First-principles data

Formula, Case, Functional, Remark, Result
amorphous SiO2 with 4.1 OH/nm², "band of the antisymmetric C-H stretch of CH3 bonded to O (the lower in wavenumber of 2 such; one mode per cell) at the reacting site after the step O-H* + O-Hf(OMe)3* → (O)2Hf(OMe)2* + MeOH (earlier: Hf(OMe)4 monomer binds at O-H and loses OMe as MeOH), cell area 1.5 nm²", r2SCAN+rVV10, "one small patch, and a learned potential made the glass; the product may have lower forms", mean internuclear distance r of the bonds taking part in the stretch 1.100 Å; longitudinal Cartesian force constant between the bonded atoms 27.8 eV/Å²
pristine Mo(110), "band of the symmetric C-H stretch of CH3 bonded to In (one mode per cell) at the reacting site after the step InMe3 → InMe2* + Me*, cell area 1.1 nm²", r2SCAN+rVV10, the product may have lower forms, mean internuclear distance r of the bonds taking part in the stretch 1.091 Å; longitudinal Cartesian force constant between the bonded atoms 30.9 eV/Å²
"hydroxylated α-Al2O3(1-102), with 4.1 terminal OH and 4.1 bridging OH per nm²", "band of the O-H stretch of hydrogen-bonded OH bonded to three Al (the lower in wavenumber of 2 such; one mode per cell) at the reacting site after the step O-H* + HfCl4 → O-HfCl3* + HCl, 1.2 nm² cell", rev-vdW-DF2, the product may have lower forms, mean internuclear distance r of the bonds taking part in the stretch 1.040 Å
otherwise clean Si(111)-2×2 with adatoms, "band of the Ge-H stretch of GeH bonded to three Si (one mode per cell) at the reacting site before the step Cl* + H* → HCl(g) (at an adatom and the nearest rest atom (Si-Cl and Ge-H)), 1.5 nm² cell", rev-vdW-DF2, -, mean internuclear distance r of the bonds taking part in the stretch 1.554 Å